Calculated properties

Within HSE, Vac_Si in α-quartz silica (#154) (charge-state-specific ground-state geometry) (remark: depends on the cell's size; not checked against measurements) is found to have a change in defect formation energy at -1.5% volumetric strain under hydrostatic deformation, charge state 0 of -57 meV, a change in defect formation energy at +1.5% volumetric strain under hydrostatic deformation, charge state 0 of 68 meV, a ΔE_form (-2% biaxial strain, (001) plane, q = 0) of 94 meV, an E_form(ε = -1%) − E_form(ε = 0), uniaxial σ ∥ [100], q = 0, lowest-energy orientation of -75 meV and an E_form(ε = +1%) − E_form(ε = 0), uniaxial σ ∥ [100], q = 0, lowest-energy orientation of -107 meV.